## Zr6MoAg [C2/m], (100) face, 11.6 Å thick film
BEEF-vdW results
workfunction: 4.02 eV

## AuZnGe [F-43m], (110) face, 8.6 Å thick film
DFT (PBEsol) results
workfunction: 4.62 eV